optB88-vdW run on Pb₂NiN₂ (Fmmm, #69) finished: theoretical band gap Eg = 0.0 eV
PET-OMAD-S (machine-learned potential) run on ordered RbLiSe₀.₅Te₀.₅ (P4mm, #99) finished: lowest zone-center optical phonon frequency (negative if imaginary) = 61.89 1/cm, mean phonon thermal conductivity κph at a temperature of 300 K = 1.236 W/(m·K), 300 K lattice thermal conductivity (LTC) transverse to the c axis = 1.505 W/(m·K), κL along the c axis at 300 K = 0.699 W/(m·K), mean κ_lat of the monoisotopic crystal at T = 300 K = 1.250 W/(m·K)